orthorhombic ordered InCl0.5I0.5 (space group No. 38) was studied in rev-vdW-DF2, where its direction-averaged hole mass mh (harmonic mean) equals 0.325 m_e. Within PBE, monoclinic ordered MnS0.5Te0.5 (space group No. 6) (under uniaxial strain of +1.5% in the [100] direction) (remark: doubtful: the gap is so narrow that the bands may be inverted) is found to have a direction-averaged hole mass mh (harmonic mean) of 0.501 m_e. monoclinic sodium monosilicide (NaSi) (space group No. 15) ((001) in-plane biaxial strain of +2.4%) was studied in PBEsol (remark: doubtful), where its direction-averaged hole mass mh (harmonic mean) equals 0.802 m_e. Within PBE, cubic Mn2 O7 Ta2 (space group No. 227) ((001) in-plane biaxial strain of +1.6%) (remark: not the ground state) is found to have a direction-averaged hole mass mh (harmonic mean) of 1.970 m_e, a largest atomic spin magnetic moment of 4.556 Bohr magnetons, an E(ε) − E(0) of 5.337 meV/atom and an average in-plane stress (tensile positive) of 4.454 GPa. Within LDA, tetragonal germanium oxide (GeO2) (space group No. 119) is found to have a direction-averaged hole mass mh (harmonic mean) of 4.243 m_e. Y2Ga2AlInN6 (space group P1) was studied in LDA, where its direction-averaged hole mass mh (harmonic mean) equals 1.528 m_e. Within MS2, monoclinic Ge2 O8 Si1 Sn1 (space group No. 12) is found to have a direction-averaged hole mass mh (harmonic mean) of 1.397 m_e. cubic As1 F6 K1 Rb2 (space group No. 225) was studied in r2SCAN, where its direction-averaged hole mass mh (harmonic mean) equals 2.072 m_e.